Simulation summary

- FeRhSi₂Sr [I4̄m2, #119]: r2SCAN meta-GGA occupation n_3d per Fe atom 6.9, band center ε_3d − E_F of occupied Fe states -2.28 eV, occupation n_4d per Rh atom 8.5, band center ε_4d − E_F of occupied Rh states -3.26 eV, occupation n_3p per Si atom 3.1, band center ε_3p − E_F of occupied Si states -3.16 eV
- C₂₀H₁₉NO₄S [P1, #1]: r2SCAN+rVV10 occupation n_2p per N atom 3.2, VBM-referenced center of mass of the occupied N 2p partial DOS -6.03 eV, occupation n_3p per S atom 4.0, VBM-referenced center of mass of the occupied S 3p partial DOS -2.08 eV
- CuTe₅Y₆ [C2/m, #12]: r2SCAN+rVV10 occupation n_4d per Y atom 2.2, band center ε_4d − E_F of occupied Y states -2.73 eV, occupation n_3d per Cu atom 9.6, band center ε_3d − E_F of occupied Cu states -3.44 eV, occupation n_5s per Te atom 1.6, band center ε_5s − E_F of occupied Te states -12.53 eV
- Mg9Fe3Al8Si12O48 [P1]: r2SCAN+U occupation n_3d per Fe atom 6.2, VBM-referenced center of mass of the occupied Fe 3d partial DOS -3.22 eV, occupation n_3p per Al atom 0.7, VBM-referenced center of mass of the occupied Al 3p partial DOS -6.08 eV, occupation n_3p per Si atom 0.9, VBM-referenced center of mass of the occupied Si 3p partial DOS -5.90 eV
- RhY₂ [C2/m, #12]: r2SCAN meta-GGA occupation n_4d per Y atom 1.9, band center ε_4d − E_F of occupied Y states -1.77 eV, occupation n_4d per Rh atom 8.4, band center ε_4d − E_F of occupied Rh states -2.55 eV
- Pt₂Rh [Immm, #71]: r2SCAN meta-GGA occupation n_4d per Rh atom 8.1, band center ε_4d − E_F of occupied Rh states -2.81 eV, occupation n_5d per Pt atom 8.9, band center ε_5d − E_F of occupied Pt states -3.57 eV
- Br₆CsRb₂Tl₃ [C2/m, #12]: r2SCAN+rVV10 occupation n_5p per Cs atom 6.0, VBM-referenced center of mass of the occupied Cs 5p partial DOS -7.05 eV, occupation n_4p per Rb atom 6.0, VBM-referenced center of mass of the occupied Rb 4p partial DOS -9.60 eV, occupation n_6s per Tl atom 2.0, VBM-referenced center of mass of the occupied Tl 6s partial DOS -3.36 eV
- LaPt₂Zn [R3̄m, #166]: r2SCAN meta-GGA occupation n_5d per La atom 2.1, band center ε_5d − E_F of occupied La states -2.77 eV, occupation n_4f per La atom 0.2, band center ε_4f − E_F of occupied La states -2.13 eV, occupation n_5d per Pt atom 9.1, band center ε_5d − E_F of occupied Pt states -3.06 eV
- In₅Ir₂Zr₄ [P2/m, #10]: r2SCAN meta-GGA occupation n_5p per In atom 2.2, band center ε_5p − E_F of occupied In states -2.92 eV
- Au₂Zn₁₅Zr₂ [R3̄m, #166]: r2SCAN meta-GGA occupation n_4d per Zr atom 3.7, band center ε_4d − E_F of occupied Zr states -1.91 eV, occupation n_5d per Au atom 9.7, band center ε_5d − E_F of occupied Au states -5.15 eV, occupation n_3d per Zn atom 10, band center ε_3d − E_F of occupied Zn states -7.86 eV
- AlAu₂Mn [Fm3̄m, #225]: r2SCAN meta-GGA occupation n_5d per Au atom 9.6, band center ε_5d − E_F of occupied Au states -5.53 eV, occupation n_3d per Mn atom 5.5, band center ε_3d − E_F of occupied Mn states -3.42 eV, occupation n_3p per Al atom 2.8, band center ε_3p − E_F of occupied Al states -4.20 eV
- Zn(NO3)2 [Pa-3]: r2SCAN meta-GGA occupation n_3d per Zn atom 10, VBM-referenced center of mass of the occupied Zn 3d partial DOS -4.39 eV, occupation n_2p per N atom 1.8, VBM-referenced center of mass of the occupied N 2p partial DOS -7.93 eV, occupation n_2p per O atom 4.5, VBM-referenced center of mass of the occupied O 2p partial DOS -3.42 eV
- CsK2As [Fm-3m]: r2SCAN+rVV10 occupation n_5p per Cs atom 5.9, VBM-referenced center of mass of the occupied Cs 5p partial DOS -10.17 eV, occupation n_3p per K atom 6.0, VBM-referenced center of mass of the occupied K 3p partial DOS -14.92 eV, occupation n_4s per As atom 1.8, VBM-referenced center of mass of the occupied As 4s partial DOS -8.40 eV
- AuGa₄Pd [P4/mmm, #123]: r2SCAN meta-GGA occupation n_4p per Ga atom 2.0, band center ε_4p − E_F of occupied Ga states -3.76 eV
- Gd₂O₉W₂ [P1̄, #2]: r2SCAN meta-GGA occupation n_5d per Gd atom 1.1, VBM-referenced center of mass of the occupied Gd 5d partial DOS -2.98 eV, occupation n_4f per Gd atom 7.1, VBM-referenced center of mass of the occupied Gd 4f partial DOS -2.59 eV, occupation n_5d per W atom 3.1, VBM-referenced center of mass of the occupied W 5d partial DOS -4.26 eV
- BaIrRhSi₂ [I4̄m2, #119]: r2SCAN meta-GGA occupation n_3p per Si atom 3.0, band center ε_3p − E_F of occupied Si states -3.62 eV